DFT results

ordered Mg$_{0.5}$Zn$_{0.5}$SnO$_{2}$ in Cmmm was studied in WC, where its density of states within about 0.4 eV of the Fermi level equals 0.138 states/eV per atom.